DFT results

When Gd2Th2UO10 (space group C2/m) is calculated with DFT (r2SCAN), the shear modulus is 78 GPa and the Young's modulus is 206 GPa.

When Fe2CoAl8 (space group C2/m) is calculated with DFT (r2SCAN), the shear modulus is 69 GPa and the Young's modulus is 170 GPa.

We ran r²SCAN+rVV10 on NiCoCrNbO6 (space group R-3) and found that its shear modulus is 80 GPa and its Young's modulus is 212 GPa.

When SrLaAlO4 (space group P42/nmc) is calculated with DFT (r2SCAN), the shear modulus is 91 GPa and the Young's modulus is 228 GPa.

When TbY2Ni6B6C3 (space group I4/mmm) is calculated with DFT (r2SCAN), the shear modulus is 82 GPa and the Young's modulus is 215 GPa.

When alamosite (lead(II) metasilicate) is calculated with r²SCAN+rVV10, the shear modulus is 34 GPa and the Young's modulus is 83 GPa. In experiments on PbSiO3 (amorphous), the Young's modulus is 44.08 GPa.

When ZrTiCo4 (space group F-43m) is calculated with DFT (r2SCAN), the shear modulus is 76 GPa and the Young's modulus is 197 GPa.

When Ni3Si2 (space group Pnma) is calculated with DFT (r2SCAN), the shear modulus is 87 GPa and the Young's modulus is 227 GPa. Measurements on Ni3Si2 (Cmc21) find a Young's modulus of 166.77 GPa.